DFT results

When an unsupported (1̄11) nanosheet comprising 5 cationic layers of m-HfO₂ (P21/c) (with 1 HCl taken up on each face per 44 Å² cell) is calculated with LDA on r²SCAN+rVV10 geometries (remark: not checked against measurements), the surface energy (mean of both faces, relative to the crystal and free HCl at 0 K) is 0.56 J/m2, the energy relative to the bulk monoclinic (P21/c) phase and free HCl at 0 K is 152.4 meV per cation and the energy change from the bare film (per HCl taken up, negative if favorable) is -2.273 eV.
When a vacuum-separated ZrO₂ (010) slab containing 8 cation planes and constructed from the non-centrosymmetric orthorhombic structure (space group Pca2_1) (polar axis c, with 2 × (O replaced by 2 F) on each face per 27 Å² cell) is calculated with LDA on r²SCAN+rVV10 geometries (remark: not checked against measurements), the surface energy (mean of both faces, relative to the crystal and free HF and H2O at 0 K) is -1.14 J/m2, the energy relative to the bulk monoclinic (P21/c) phase and free HF and H2O at 0 K is -197.6 meV per cation, the energy of the crystal that it was cut from relative to the bulk monoclinic (P21/c) phase is 40.1 meV per cation, the energy change from the bare film (per O replaced by 2 F, taking up HF and giving off H2O, negative if favorable) is -2.564 eV and the magnitude of the difference between its faces' vacuum levels is 0.00 eV.
We ran one-shot HSE06 on r²SCAN+rVV10 orbitals and geometries on an unsupported (101) nanosheet comprising 8 cationic layers of m-Hf₀.₅Zr₀.₅O₂ (P21/c) (Hf and Zr in alternate planes, bare) (remark: not checked against measurements) and found that its surface energy (mean of both faces) is 1.63 J/m2 and its energy relative to the bulk monoclinic (P21/c) phase is 523.2 meV per cation.